First-principles data

With LDA, we obtain for the (11-20) surface of YScAsTe (space group R3m) (8.0 Å film) a density of states within about 0.2 eV of the Fermi level of 0.578 states/eV per atom.
With optB88-vdW, we obtain for 2H-BaNiO3(11-20) (11.2 Å film) (remark: doubtful: it includes the strain energy of another functional's geometry) a surface energy of 1.24 J/m².
Calculations on Ni8Sn2Sb (space group Immm) with PBEsol (remark: without LO-TO splitting) yield a highest zone-center phonon of 268 cm⁻¹.
Calculations on TiVC2(11-20) (space group P63/mmc) (4.5 Å film) with r2SCAN (remark: doubtful: the cells may be in different spin or electronic states, so their differences needn't come from the stated change) yield a work function of 3.86 eV.
With PBEsol, we obtain for neutral interstitial Y in Y8SbAs3Te4 (space group R-3m) (32-atom cell) a density of states within about 0.4 eV of the Fermi level of 0.467 states/eV per atom.
With r2SCAN, we obtain for Si at the Al position in Nb2CuAl3 (space group R-3m) (1 in 12) (remark: doubtful) a substitution energy of 0.10 eV.
Calculations on Ir2PdGa3(110) (space group P4/mmm) (10.3 Å film) with WC (remark: doubtful: it includes the strain energy of another functional's geometry) yield a surface energy of 1.56 J/m².
Calculations on BaPtPdAl2 (space group Cmme) with r2SCAN+SOC (remark: doubtful: it includes the strain energy of another functional's geometry) yield a formation energy of -0.84 eV per atom.